DFT results

With r²SCAN, we obtain for RbK3In4Sb4H4 (No. 160) an enthalpy of mixing ΔH_mix from the R3m end members KInSbH and RbInSbH of 0.370 meV atom⁻¹.